α-cristobalite SiO₂(101) with a single-silanol density of 4.9 nm⁻², band of the Ru-N stretch of NH bonded to N and Ru (one mode per cell) at the reacting site after the step O-Ru(EtCp)* + N2H4 → O-Ru(NHNH2)* + EtCpH (earlier: Ru(EtCp)(dmpd) binds at O-H and loses dmpd as Hdmpd; dmpd = 2,4-dimethylpentadienyl), 1.6 nm² cell / r2SCAN+rVV10 (remark: the product may have lower forms) / mean length of the stretching bonds: 2.006 Å / Cartesian force constant between the bond's two atoms (along the bond): 11.5 eV/Å²